First-principles data

C interstitial at the (111) coherent twin boundary in Ru (space group #225) was studied in PBEsol on r2SCAN geometries (remark: not checked against measurements), where its segregation energy for the most stable site in the planar fault, with negative values meaning binding equals 0.847 eV and its ΔE_seg (most favorable site near the fault, negative = segregation favored) equals 0.051 eV.